crystal; symmetry; case; theory; remark; formation energy [eV]
MgTe; F-43m; neutral Te vacancy, 32-atom cell, Mg-rich; WC; doubtful: it includes the strain energy of another functional's geometry; 1.38